First-principles data

## initially bare Pd(111), after adsorbing 1.3 F per nm², 0.79 nm² cell
r²SCAN+rVV10 results
remark: from a provisional projection; its electronic state is in doubt; r2SCAN+rVV10's magnetism here may be an artefact
mean ICOHP of the intact back bonds to Pd before the modification (surface Pd bonded to 1 F of the added atoms): -0.91 eV
mean ICOHP of the intact back bonds to Pd after the modification (surface Pd bonded to 1 F of the added atoms): -0.84 eV